Compound  Symmetry  Case  Theory  Remark  Result
HfTi7N8O4  Imm2  -  DD-PBE0  -  computed direct band gap 1.635 eV
Fe₃CoPtNi₇  No. 25  -  MS-B86bl  -  computed energy band gap 0.00 eV
MgHg₃S₄  No. 160  -  HSE06  -  lattice parameter a 4.151 Å; c lattice constant 40.50 Å; density 6.218 g cm⁻³; mean nearest-neighbour (NN) spacing 2.522 Å; shortest center-to-vertex distance in the S coordination polyhedron 2.451 Å; d_max from S to its first coordination shell 2.567 Å
Sc₅In₃  No. 65  -  LDA  doubtful: it includes the strain energy of another functional's geometry  enthalpy of formation -0.42 eV/atom
Mo₂Cu₃Ni₃  No. 187  -  r2SCAN  -  electronic density of states near the Fermi level (within about 0.2 eV) 1.242 states/eV per atom
Ni2F5  C2/c  -  PET-OMat-S (machine-learned potential)  without LO-TO splitting  ω_max(Γ) 480 1/cm
InGa₇Te₂Se₆  No. 156  -  r2SCAN+D3(BJ)  -  enthalpy of formation -0.57 eV/atom
TaNbPt₂Se₆Te₂  No. 156  -  rVV10  -  computed energy band gap 0.00 eV
CoPdAs  P4/nmm  -  PBEsol+DMFT  -  maximum PM-phase persistent d-shell moment 0.056 μ_B; highest instantaneous on-site magnetic moment of the d electrons 1.389 μ_B; quasiparticle mass enhancement 1.196
ScAgMo₂O₈  No. 164  -  PBEsol  doubtful  m_e* 1.41 mₑ
La₃SO₃  No. 148  -  SevenNet-l3i5 (machine-learned potential)  -  bulk modulus B_0 77 GPa
PbMn2F6  P-31m  spins alternating (0001) planes  optB88-vdW  -  highest spin moment of any atom 4.606 μ_B; total energy relative to the ferromagnetically initialized calculation -1.45 meV per Mn atom
MgVO3  Cmcm  +2.4% biaxial strain in the (100) plane  CAM-B3LYP  -  computed energy band gap 7.51 eV
Cd₃Hg₂S₅  No. 44  -  Stillinger-Weber (force field)  -  volume per atom 25.0 Å³/atom
Mo₃TaSe₄Te₄  No. 6  -  r2SCAN+rVV10  -  enthalpy of formation -0.54 eV/atom
Co₂Ga₃  No. 164  -  PBEsol+DMFT  -  maximum PM-phase persistent d-shell moment 0.211 μ_B; highest instantaneous on-site magnetic moment of the d electrons 1.384 μ_B; quasiparticle mass enhancement 1.411
Sn₉Si₂C  No. 156  -1.6% uniaxial strain parallel to [11̄00]  PET-MAD-S 1.6 (machine-learned potential)  -  volume per atom 29.1 Å³/atom
Cd₂SnS₃  No. 12  atomic ordering with C2/m symmetry  PBEsol  -  Hill shear modulus 30.36 GPa; Young's modulus (Voigt–Reuss–Hill average) 80.16 GPa; maximum phonon frequency at Γ (simulation cell) 246.8 1/cm; energy relative to the ordered Immm structure -9.515 meV atom⁻¹; ν (Hill average) 0.320; v_L (polycrystal) 4.449 km s⁻¹
LuPt₂Ni  No. 123  -  WC  -  magnetic moment per atom 0.11 μB per atom
EuAuBi  No. 194  lattice parameters set to EuCuBi values  PBEsol+SOC  -  magnetic moment per atom 2.32 μB per atom
NbPtAg₃Pd  No. 12  -  r2SCAN  -  enthalpy of formation -0.07 eV/atom
AgInP₂SeS₅  No. 1  -  r2SCAN+D3(BJ)  -  m_e* 0.33 mₑ
Co2Ag3Al3  P4/mmm  at 7.5 GPa  LDA  -  electronic density of states near the Fermi level (within about 0.2 eV) 0.526 states/eV per atom; spin polarisation of the electronic states near the Fermi level 3.47 %; highest spin moment of any atom 0.193 μ_B
Ag₂ZnSiS₄  No. 82  -  PBEsol  -  m_e* 0.19 mₑ
CaFeNiSi₂  No. 5  -  r2SCAN+rVV10  -  computed energy band gap 0.00 eV
TbMnSb₂  No. 129  (001) in-plane biaxial strain of +1.2%  PBEsol+DMFT  -  maximum PM-phase persistent d-shell moment 3.417 μ_B; highest instantaneous on-site magnetic moment of the d electrons 3.581 μ_B
Cu₃Al₂InSe₆  No. 5  -  r2SCAN+D3(BJ)-ATM  -  enthalpy of formation -0.56 eV/atom
VRhCoPd  Pmmm  -  MACE-MPA-0 (machine-learned potential)  -  wavenumber of the lowest-lying optical phonon at the Brillouin zone centre (negative if imaginary) 92.73 1/cm
Hf₂Nb₃MoN₆  No. 38  -  HSE06  -  volume per atom 10.7 Å³/atom
lead metasilicate  No. 221  -  r2SCAN  -  m_e* 0.31 mₑ
BaPb₃  No. 221  -  PET-OMAD-S (machine-learned potential)  -  volume per atom 32.0 Å³/atom
RuIr₈  No. 139  -1.5% uniaxial strain parallel to [100]  PBEsol  -  electronic density of states near the Fermi level (within about 0.2 eV) 0.824 states/eV per atom; strain energy 6.564 meV atom⁻¹; uniaxial tensile stress (negative in compression) -10.17 GPa